First-principles data

We ran RPBE on Ti₂ZnN₂ in P4mm and found that its volume per atom is 15.7 Å3/atom. When GeS₂ in I4̄2d is calculated with GGA-PBE, the computed bandgap energy is 2.56 eV. Experiment gives GeS2 (phase not stated) a band gap of 3.4 eV. When tetragonal PbTiO3 in P4mm (+3% uniaxial strain along [110]) is calculated with GLLB-SC, the hole conductivity effective mass (directional harmonic mean) is 0.679 m_e. We ran MACE-MPA-0+D3(BJ) (machine-learned potential) on MgGeN₂ in R3m (biaxial ε∥ = +1.6%, (0001) plane) and found that its softest optical mode frequency at q = 0 (negative if unstable) is 149.5 cm-1.